MgHg2Se3 (Imm2)
functional: SevenNet-0 (machine-learned potential)
enthalpy of formation: -0.53 eV/atom

ScGaN2 (R-3m), (10-10) face, 5.4 Å thick film
functional: GGA-PBEsol
ionisation energy: 3.56 eV

CsScCdBr6 (P312)
functional: GGA-PBEsol
average volume per atom: 37.8 Å³ per atom

Fr5AuBr4 (I4/mmm), (100) surface, 5.2 Å film
functional: GGA-PBEsol
EA: 1.59 eV